Formula; Symmetry; Method; Calculated band gap [eV]
Ti4C2AsTe; P-6m2; r²SCAN; 0.0